Computed values

pristine Si0.5Ge0.5(100) with buckled dimers in a p(2×2) arrangement, surface Ge atom (bonded to 2 Si and Ge, and to C of the adsorbate; 0.5 Å below the adsorbate-free surface's top heavy atom) beside intact adsorbed acetylacetone (enol), coverage 0.82 per nm² by r2SCAN+rVV10 (remark: one random arrangement of the alloy) => shortest bond length Ge-Si 2.40 Å, longest bond length Ge-Si 2.42 Å, bond length Ge-Ge 2.44 Å, bond length Ge-C (to the adsorbate) 2.04 Å